| crystal | space group | theory | ΔEf [eV per atom] |
|---|---|---|---|
| Ag2AuTlTiS4 | P-42m | HSE06 | -0.63 |
| Ir4Mg4AlB | No. 12 | PET-OMAD-S (machine-learned potential) | -0.45 |
| In4Se3S3 | No. 8 | rVV10 | -0.56 |
| InGa2AlSbP3 | Pm | PBEsol | -0.28 |